{"formula": "a-InZnO (In:Zn = 2:1)", "case": "O atom (bonded to 2 In and 2 Zn at 2.02 to 2.22 Å), defect-free, melt-quenched sample 7", "xc": "LAK on r2SCAN geometries", "remark": "such values missed their lab check; a learned potential made the glass", "C_Q(¹⁷O) [MHz]": 2.23}
{"formula": "a-GaZnO (Ga:Zn = 5:1)", "case": "O atom (bonded to 2 Ga and 1 Zn; 3.66 Å from the defect) at interstitial H (charge -1; as a hydroxyl; nearest metals Ga at 2.4 Å, Ga at 2.6 Å, Ga at 2.7 Å, Zn at 3.0 Å and Ga at 3.2 Å)", "xc": "LAK on r2SCAN geometries", "remark": "such values missed their lab check; a learned potential made the glass; metals trap two of the electrons; the sign means little, as η is near 1", "C_Q(¹⁷O) [MHz]": -2.62}
{"formula": "amorphous In-Ga oxide (In:Ga = 2:1)", "case": "O atom (bonded to 3 In and 1 Ga at 1.96 to 2.29 Å), defect-free, quenched sample 3", "xc": "r2SCAN with semicore states", "remark": "such values missed their lab check; a learned potential made the glass", "C_Q(¹⁷O) [MHz]": -2.49}
{"formula": "a-GaZnO (Ga:Zn = 1:1)", "case": "O atom (bonded to 2 Ga and 2 Zn at 1.86 to 2.21 Å), defect-free, melt-quenched sample 3", "xc": "r2SCAN with semicore states", "remark": "such values missed their lab check; a learned potential made the glass; the sign means little, as η is near 1", "C_Q(¹⁷O) [MHz]": -2.24}
{"formula": "amorphous 3:2:1 indium-gallium-zinc oxide", "case": "O atom (bonded to 2 In and 1 Ga; 3.11 Å from the defect) at an O vacancy holding one H (charge -1; as H on metal; the missing O was bonded to 2 In and 1 Ga; nearest metals Ga at 1.7 Å, In at 1.8 Å, In at 2.2 Å, Ga at 3.1 Å and Ga at 3.4 Å)", "xc": "LAK on r2SCAN geometries", "remark": "such values missed their lab check; a learned potential made the glass; it may ionize in a larger cell; metals trap two of the electrons, and in HSE06 such forms are almost never as stable as charge +1", "C_Q(¹⁷O) [MHz]": 4.15}
{"formula": "a-InZnO (In:Zn = 1:3)", "case": "O atom (bonded to 2 In and 2 Zn; 2.61 Å from the defect) at an O vacancy holding one H (charge -1; as H on metal; the missing O was bonded to 1 In and 3 Zn; nearest metals Zn at 1.3 Å, In at 2.0 Å, Zn at 2.1 Å, Zn at 2.3 Å and Zn at 3.1 Å)", "xc": "r²SCAN", "remark": "such values missed their lab check; a learned potential made the glass; it may ionize in a larger cell; metals trap two of the electrons, and in HSE06 such forms are almost never as stable as charge +1", "C_Q(¹⁷O) [MHz]": -2.45, "asymmetry parameter of the nuclear quadrupole interaction": 0.63}
{"formula": "amorphous 5:1:6 indium-gallium-zinc oxide", "case": "O atom (bonded to 2 In and 2 Zn; 3.99 Å from the defect) at interstitial H (charge -1; as a hydroxyl; nearest metals Ga at 2.4 Å, In at 2.5 Å, Ga at 2.5 Å, Zn at 2.6 Å and Zn at 2.6 Å)", "xc": "r²SCAN", "remark": "such values missed their lab check; a learned potential made the glass; it may ionize in a larger cell; metals trap two of the electrons, and in HSE06 such forms are almost never as stable as charge +1; includes a lasting rearrangement of the glass", "C_Q(¹⁷O) [MHz]": 3.56, "asymmetry parameter of the nuclear quadrupole interaction": 0.45}
{"formula": "amorphous In-Ga-Zn oxide (In:Ga:Zn = 1:4:1)", "case": "O atom (bonded to 1 In and 3 Ga; 3.76 Å from the defect) at an O vacancy with one H 2.6 Å away (charge -1; as H on metal; the missing O was bonded to 1 In and 2 Ga; the metals nearest to the vacant site are Ga at 1.4 Å, In at 1.9 Å, Ga at 2.1 Å, Zn at 3.1 Å and Ga at 3.4 Å)", "xc": "HSE06 on r2SCAN geometries", "remark": "such values missed their lab check; a learned potential made the glass; metals trap two of the electrons, and in HSE06 such forms are almost never as stable as charge +1", "C_Q(¹⁷O) [MHz]": -2.36}
{"formula": "amorphous 1:1:2 indium-gallium-zinc oxide", "case": "O atom (bonded to 2 Ga and 1 Zn; 1.67 Å from the defect) at interstitial H (charge -1; as a hydroxyl; nearest metals Zn at 2.4 Å, Zn at 2.5 Å, Zn at 2.5 Å, Ga at 2.5 Å and Zn at 2.9 Å)", "xc": "LAK on r2SCAN geometries", "remark": "such values missed their lab check; a learned potential made the glass; it may ionize in a larger cell; metals trap two of the electrons, and in HSE06 such forms are almost never as stable as charge +1", "C_Q(¹⁷O) [MHz]": 4.20}
{"formula": "amorphous In₂O₃ (a-In₂O₃)", "case": "O atom (bonded to 4 In at 2.08 to 2.36 Å), defect-free, melt-quenched sample 5", "xc": "r2SCAN with semicore states", "remark": "such values missed their lab check; a learned potential made the glass", "C_Q(¹⁷O) [MHz]": -3.33}
{"formula": "amorphous 10:1:1 indium-gallium-zinc oxide", "case": "O atom (bonded to 3 In and 1 Zn at 1.95 to 2.52 Å), defect-free, melt-quenched sample 5", "xc": "LAK on r2SCAN geometries", "remark": "such values missed their lab check; a learned potential made the glass", "C_Q(¹⁷O) [MHz]": -2.72}
{"formula": "amorphous Ga₂O₃ (a-Ga₂O₃)", "case": "O atom (bonded to 3 Ga; 3.76 Å from the defect) (the lower in coupling of 2 such) at interstitial H (charge +1; as a hydroxyl; nearest metals Ga at 2.4 Å, Ga at 2.4 Å, Ga at 2.6 Å, Ga at 2.7 Å and Ga at 3.4 Å)", "xc": "HSE06 on r2SCAN geometries", "remark": "such values missed their lab check; a learned potential made the glass", "C_Q(¹⁷O) [MHz]": 4.89}
{"formula": "amorphous In-Zn oxide (In:Zn = 1:2)", "case": "O atom (bonded to 1 In and 3 Zn; 2.44 Å from the defect) at interstitial H (charge +1; as a hydroxyl; nearest metals Zn at 2.3 Å, Zn at 2.5 Å, Zn at 2.5 Å, In at 2.6 Å and Zn at 2.7 Å)", "xc": "HSE06 on r2SCAN geometries", "remark": "such values missed their lab check; a learned potential made the glass", "C_Q(¹⁷O) [MHz]": 3.83}
{"formula": "amorphous 4:1:1 indium-gallium-zinc oxide", "case": "O atom (bonded to 3 In; 2.78 Å from the defect) at an O vacancy holding one H (charge +1; as H on metal; the missing O was bonded to 3 In; nearest metals In at 2.1 Å, In at 2.2 Å, In at 2.9 Å, In at 3.7 Å and In at 3.7 Å)", "xc": "LAK on r2SCAN geometries", "remark": "such values missed their lab check; a learned potential made the glass", "C_Q(¹⁷O) [MHz]": 4.34}
{"formula": "amorphous In-Ga oxide (In:Ga = 3:1)", "case": "O atom (bonded to 3 In and 1 Ga; 3.91 Å from the defect) at interstitial H (charge -1; as H on metal; nearest metals In at 1.7 Å, In at 2.0 Å, In at 3.0 Å, In at 3.3 Å and In at 3.4 Å)", "xc": "LAK on r2SCAN geometries", "remark": "such values missed their lab check; a learned potential made the glass; usually not the lowest form at this charge", "C_Q(¹⁷O) [MHz]": -2.32}
{"formula": "amorphous Ga-Zn oxide (Ga:Zn = 2:1)", "case": "O atom (bonded to 2 Ga and 2 Zn; 2.76 Å from the defect) at interstitial H (charge -1; as a hydroxyl; nearest metals Ga at 2.4 Å, Zn at 2.7 Å, Ga at 2.8 Å, Ga at 3.0 Å and Ga at 3.0 Å)", "xc": "r²SCAN", "remark": "such values missed their lab check; a learned potential made the glass; metals trap two of the electrons", "C_Q(¹⁷O) [MHz]": -3.17, "asymmetry parameter of the nuclear quadrupole interaction": 0.80}
{"formula": "amorphous 2:1:3 indium-gallium-zinc oxide", "case": "O atom (bonded to 1 In and 3 Zn; 3.55 Å from the defect) at an O vacancy (charge +2; the missing O was bonded to 1 In, 1 Ga and 2 Zn; nearest metals Zn at 2.1 Å, Zn at 2.3 Å, In at 2.4 Å, Ga at 2.4 Å and Zn at 3.3 Å)", "xc": "LAK on r2SCAN geometries", "remark": "such values missed their lab check; a learned potential made the glass", "C_Q(¹⁷O) [MHz]": -3.06}
{"formula": "amorphous In-Ga oxide (In:Ga = 1:5)", "case": "O atom (bonded to 3 Ga; 2.88 Å from the defect) at an O vacancy holding two H (charge 0; as two H on metals; the missing O was bonded to 1 In and 2 Ga; nearest metals Ga at 2.0 Å, In at 2.0 Å, Ga at 2.4 Å, Ga at 3.0 Å and Ga at 3.2 Å)", "xc": "r²SCAN", "remark": "such values missed their lab check; a learned potential made the glass", "C_Q(¹⁷O) [MHz]": 4.00, "asymmetry parameter of the nuclear quadrupole interaction": 0.73}
{"formula": "amorphous InGaZnO₄ quenched at 3 K/ps", "case": "O atom (bonded to 2 In and 1 Ga; 3.10 Å from the defect) at an O vacancy holding one H (charge -1; as H on metal; the missing O was bonded to 2 In and 2 Zn; nearest metals In at 1.7 Å, Zn at 1.9 Å, In at 2.1 Å, Zn at 2.4 Å and Ga at 3.4 Å)", "xc": "LAK on r2SCAN geometries", "remark": "such values missed their lab check; a learned potential made the glass; it may ionize in a larger cell; metals trap two of the electrons, and in HSE06 such forms are almost never as stable as charge +1", "C_Q(¹⁷O) [MHz]": 4.71}
{"formula": "a-InGaO (In:Ga = 1:1)", "case": "O atom (bonded to 2 In and 1 Ga; 2.55 Å from the defect) at an O vacancy holding two H (charge 0; as two H on metals; the missing O was bonded to 2 In and 1 Ga; nearest metals Ga at 1.7 Å, In at 2.2 Å, In at 2.2 Å, In at 3.6 Å and Ga at 3.7 Å)", "xc": "HSE06 on r2SCAN geometries", "remark": "such values missed their lab check; a learned potential made the glass", "C_Q(¹⁷O) [MHz]": 6.06}
{"formula": "a-InGaO (In:Ga = 1:2)", "case": "O atom (bonded to 1 In and 2 Ga; 2.74 Å from the defect) at an O vacancy holding two H (charge 0; as two H on metals; the missing O was bonded to 2 Ga; nearest metals Ga at 1.7 Å, Ga at 1.9 Å, Ga at 2.6 Å, In at 3.4 Å and In at 3.5 Å)", "xc": "LAK on r2SCAN geometries", "remark": "such values missed their lab check; a learned potential made the glass; includes a lasting rearrangement of the glass", "C_Q(¹⁷O) [MHz]": 5.13}
{"formula": "amorphous 2:3:1 indium-gallium-zinc oxide", "case": "O atom (bonded to 1 In, 1 Ga and 2 Zn at 1.89 to 2.38 Å), defect-free, melt-quenched sample 5", "xc": "LAK on r2SCAN geometries", "remark": "such values missed their lab check; a learned potential made the glass", "C_Q(¹⁷O) [MHz]": 2.42}
{"formula": "amorphous 1:3:6 indium-gallium-zinc oxide", "case": "O atom (bonded to 2 Ga and 1 Zn; 3.79 Å from the defect) at interstitial H (charge -1; as H on metal; nearest metals Zn at 1.7 Å, Ga at 1.9 Å, Zn at 2.1 Å, Ga at 2.4 Å and Zn at 2.9 Å)", "xc": "r²SCAN", "remark": "such values missed their lab check; a learned potential made the glass; usually not the lowest form at this charge", "C_Q(¹⁷O) [MHz]": 4.72, "asymmetry parameter of the nuclear quadrupole interaction": 0.60}
{"formula": "a-InZnO (In:Zn = 1:1)", "case": "O atom (bonded to 1 In and 3 Zn; 3.63 Å from the defect) at interstitial H (charge -1; as a hydroxyl; nearest metals Zn at 2.5 Å, Zn at 2.6 Å, Zn at 2.7 Å, In at 2.9 Å and Zn at 3.2 Å)", "xc": "HSE06 on r2SCAN geometries", "remark": "such values missed their lab check; a learned potential made the glass; it may ionize in a larger cell; metals trap two of the electrons, and in HSE06 such forms are almost never as stable as charge +1", "C_Q(¹⁷O) [MHz]": 3.54}
{"formula": "amorphous 1:2:1 indium-gallium-zinc oxide", "case": "O atom (bonded to 2 Ga and 1 Zn; 1.76 Å from the defect) at interstitial H (charge +1; as a hydroxyl; nearest metals Ga at 2.4 Å, Ga at 2.8 Å, Ga at 2.8 Å, Zn at 2.8 Å and Ga at 2.9 Å)", "xc": "LAK on r2SCAN geometries", "remark": "such values missed their lab check; a learned potential made the glass; includes a lasting rearrangement of the glass; the sign means little, as η is near 1", "C_Q(¹⁷O) [MHz]": 3.59}
{"formula": "a-GaZnO (Ga:Zn = 1:5)", "case": "O atom (bonded to 1 Ga and 2 Zn; 2.87 Å from the defect) at an O vacancy with one H 2.3 Å away (charge -1; as H on metal; the missing O was bonded to 1 Ga and 3 Zn; the metals nearest to the vacant site are Zn at 1.3 Å, Ga at 1.5 Å, Zn at 2.0 Å, Zn at 2.4 Å and Zn at 3.5 Å)", "xc": "LAK on r2SCAN geometries", "remark": "such values missed their lab check; a learned potential made the glass; metals trap two of the electrons, and in HSE06 such forms are almost never as stable as charge +1", "C_Q(¹⁷O) [MHz]": 2.96}
{"formula": "amorphous 1:3:2 indium-gallium-zinc oxide", "case": "O atom (bonded to 1 Ga and 3 Zn; 2.32 Å from the defect) at interstitial H (charge -1; as H on metal; nearest metals Ga at 1.6 Å, Zn at 2.3 Å, Zn at 2.4 Å, Ga at 2.7 Å and Zn at 3.1 Å)", "xc": "LAK on r2SCAN geometries", "remark": "such values missed their lab check; a learned potential made the glass; usually not the lowest form at this charge", "C_Q(¹⁷O) [MHz]": 2.78}
{"formula": "a-InZnO (In:Zn = 1:5)", "case": "O atom (neighbours Zn at 1.94 Å (which has 4 O), Zn at 1.99 Å (4 O), In at 2.11 Å (5 O), In at 2.30 Å (5 O); 2.43 Å from the defect) at an O vacancy holding one H (charge +1; as H on metal; the missing O was bonded to 2 In and 2 Zn; nearest metals Zn at 2.0 Å, In at 2.2 Å, Zn at 2.3 Å, In at 2.4 Å and In at 2.8 Å)", "xc": "LAK on r2SCAN geometries", "remark": "such values missed their lab check; a learned potential made the glass", "C_Q(¹⁷O) [MHz]": -1.43, "asymmetry parameter of the nuclear quadrupole interaction": 0.54}